| formula | symmetry | case | functional | remark | result | experiment |
|---|---|---|---|---|---|---|
| ordered Mg₀.₅Zn₀.₅O | Pmma | (1 0 0) surface plane, film thickness 14.8 Å | DFT (PBEsol) | - | electron affinity 2.85 eV | - |
| Mg₅Ni₃O₈ | R-3m | neutral vacancy on the magnesium sublattice (VMg) (site 1 of 3), supercell size: 32 atoms | vdW-DF-C09 | - | theoretical gap between filled and empty levels 0.000 eV | - |
| ZrIrP | Pnma | (1 0 0) surface plane, film thickness 16.2 Å | GAM | - | density of states within about 0.2 eV of the Fermi level 0.348 states/eV per atom | - |
| Mn₆Co₅Pt | Immm | neutral vacancy on the cobalt sublattice (VCo) (site 1 of 3), supercell size: 24 atoms | DFT (r2SCAN) | - | density of states within about 0.4 eV of the Fermi level 0.887 states/eV per atom; spin polarisation near the Fermi level 34.21 %; net spin moment of the cell 50.16 μB; largest spin moment on one atom 3.437 μB | - |
| TiNbMo | P3m1 | (11-20) surface plane, film thickness 6.7 Å | hybrid DFT (HSE06) | - | density of states within about 0.2 eV of the Fermi level 0.971 states/eV per atom | - |
| In₃Sn₅ | Pmmm | neutral vacancy on the tin sublattice (VSn) (site 2 of 4), In-rich limit, 32-atom supercell | DFT (PBEsol) | - | formation energy 0.40 eV | - |
| Ta₄NbMo₃ | Pmmm | neutral vacancy on the niobium sublattice (VNb), supercell size: 32 atoms | hybrid DFT (HSE06) | - | density of states within about 0.4 eV of the Fermi level 0.797 states/eV per atom | - |
| TiN₃Cl₃ | P-1 | neutral vacancy on the titanium sublattice (VTi), 28-site supercell, all Δμ = 0 relative to the elemental phases | SCAN+rVV10 | doubtful: it includes the strain energy of another functional's geometry | formation energy 10.38 eV | - |
| Ti4CrAlN2 | P-6m2 | - | PET-OMat-S (machine-learned potential) | - | formation energy -0.99 eV per atom | - |
| TaTcIrAl | F-43m | (1 1 0) surface plane, film thickness 13.1 Å | DFT (r2SCAN) | - | work function 4.68 eV | - |
| 2H-ScCuO₂ | - | molybdenum-for-scandium substitution (MoSc), 1 of 8 replaced | DFT (r2SCAN) | - | lattice constant a 3.213 Å; lattice constant c 11.38 Å; mean distance from the doped site to its 6 nearest neighbours 2.133 Å; change in volume per atom 0.043 % | - |
| LiLuS₂ | R-3m | - | PET-MAD-S 1.6 (machine-learned potential) | - | shear modulus (Hill average) 35.94 GPa; Young's modulus (Hill average) 88.27 GPa; Poisson's ratio (Hill average) 0.228; longitudinal speed of sound in a polycrystal 4.394 km/s; transverse speed of sound in a polycrystal 2.608 km/s; elastic Debye temperature 320.4 K | - |
| Co₂NiPtCu₆ | Pm | - | DFT (r2SCAN) | - | net magnetic moment 0.35 μB per atom | - |
| SnPt₃S₂Se₆ | Pm | - | rVV10 | - | theoretical band gap 0.00 eV | - |
| brownmillerite Sr₂In₂O₅ | Ima2 | zirconium-for-indium substitution (ZrIn) (6-fold site), 1 of 8 replaced | hybrid DFT (HSE06) | - | theoretical widest gap near the Fermi level 2.981 eV; theoretical gap between filled and empty levels 0.000 eV | - |
| Nb₂Co₃Al | P6₃/mmc | (10-10) surface plane, film thickness 8.4 Å | DFT (PBEsol) | - | work function 4.35 eV | - |
| uranium dodecaboride | Fm-3m | - | DFT (PBEsol) | - | formation energy -0.27 eV per atom | formation enthalpy -433.2 kJ/mol (298 K) |
| Mg3La3PdAu2 | P-62m | (10-10) surface, 6.7 Å film | r2SCAN+SOC | - | density of states within about 0.2 eV of the Fermi level 0.793 states/eV per atom | - |
| Zr₂O | P-31m | neutral vacancy on the oxygen sublattice (VO) (site 1 of 2), Zr-rich limit, 27-atom supercell | r2SCAN+SOC | - | formation energy 0.07 eV | - |
| LaNiSnSi | Cmcm | - | MACE-MPA-0 (machine-learned potential) | - | volume 21.2 Å³ per atom | - |
| Ca₃Ag₃AsSb₂ | P-62m | (10-10) surface plane, film thickness 19.0 Å | SCAN+rVV10 | - | work function 3.07 eV | - |
| ordered In₀.₂₅Ga₀.₅Al₀.₂₅As | Pmm2 | - | DD-RSH-CAM | - | theoretical widest gap near the Fermi level 1.275 eV; theoretical gap between filled and empty levels 1.275 eV | - |
| LaScSe₂ | R-3m | (11-20) surface plane, film thickness 11.9 Å | hybrid DFT (HSE06) | - | work function 2.53 eV | - |
| NbWMo4 | Cmm2 | (100) surface, 6.3 Å film | DFT (r2SCAN) | - | surface energy 3.51 J/m² | - |
| Mn2CoAl | F-43m | - | PBEsol+DMFT | - | largest lasting moment of a d shell in the paramagnet 3.166 μB; largest instantaneous moment of a d shell 3.420 μB | - |
| ScZnCrO₄ | Imma | neutral vacancy on the zinc sublattice (VZn), supercell size: 28 atoms | DFT (r2SCAN) | - | mean outward shift of the defect site's first shell of neighbours 0.130 Å; largest shift of a host atom 0.151 Å | - |
| IrCo₂Ni | P-6m2 | - | PET-OMat-S (machine-learned potential) | - | bulk modulus 203 GPa | - |
| ordered In₀.₁₂₅Ga₀.₈₇₅P₀.₈₇₅As₀.₁₂₅ | Cm | neutral phosphorus on the gallium site (PGa) (site 3 of 4), 32-site supercell, all Δμ = 0 relative to the elemental phases | DFT (PBEsol) | - | formation energy 2.54 eV | - |
| Mn₂Ni₅Ge | Pbam | cobalt-for-nickel substitution (CoNi) (site 3 of 3), 1 of 20 replaced | MVS | - | density of states within about 0.4 eV of the Fermi level 0.493 states/eV per atom; spin polarisation near the Fermi level -25.51 %; net spin moment of the cell 41.56 μB; largest spin moment on one atom 3.635 μB | - |
| CaCo₂Sn₂ | I4/mmm | (1 0 0) surface plane, film thickness 6.3 Å | DFT (r2SCAN) | - | mean distance to the nearest neighbour 2.610 Å; distance between the film's outermost nuclei 5.091 Å; shortest distance between two atoms 2.417 Å | - |
| Na | Im-3m | - | WC | - | density of states within about 0.2 eV of the Fermi level 0.468 states/eV per atom; mean Fermi velocity 10.59 10⁵ m/s | - |
| molybdenum diarsenide | C2/m | (0 1 0) surface plane, film thickness 8.2 Å | DFT (r2SCAN) | - | density of states within about 0.2 eV of the Fermi level 0.558 states/eV per atom | - |